Computed values

Calculations on C5H8N4O (space group P21/c) with r2SCAN+rVV10 shifted to the HSE06 gap yield an E_onset (direct absorption, α = 1/μm) of 5.17 eV, a calculated absorption onset relative to the band gap of 0.03 eV, an E_onset (direct absorption, α = 10/μm) of 5.32 eV, a direct contribution to the absorption coefficient at 589 nm of 0.00 per μm and a η_max of an ideal 0.5 μm thick solar cell (direct transitions only) of 0.0 %.
With r2SCAN shifted to the HSE06 gap, we obtain for Na2Se2O7 (space group P-1, No. 2) an E_onset (direct absorption, α = 1/μm) of 5.67 eV, a calculated absorption onset relative to the band gap of 0.51 eV, an E_onset (direct absorption, α = 10/μm) of 6.23 eV, a direct contribution to the absorption coefficient at 589 nm of 0.00 per μm and a η_max of an ideal 0.5 μm thick solar cell (direct transitions only) of 0.0 %.
Calculations on HoCoB5O10 (space group P21/c, No. 14) with r2SCAN+U shifted to the HSE06 gap (remark: 4f levels left out) yield an E_onset (direct absorption, α = 1/μm) of 5.06 eV, a calculated absorption onset relative to the band gap of 0.02 eV, an E_onset (direct absorption, α = 10/μm) of 7.81 eV, a direct contribution to the absorption coefficient at 589 nm of 0.00 per μm and a η_max of an ideal 0.5 μm thick solar cell (direct transitions only) of 0.0 %.
Calculations on LiHI (space group C2/m, No. 12) with r2SCAN+rVV10 shifted to the HSE06 gap yield an E_onset (direct absorption, α = 1/μm) of 6.17 eV, a calculated absorption onset relative to the band gap of 0.42 eV, an E_onset (direct absorption, α = 10/μm) of 6.31 eV, a direct contribution to the absorption coefficient at 589 nm of 0.00 per μm and a η_max of an ideal 0.5 μm thick solar cell (direct transitions only) of 0.0 %.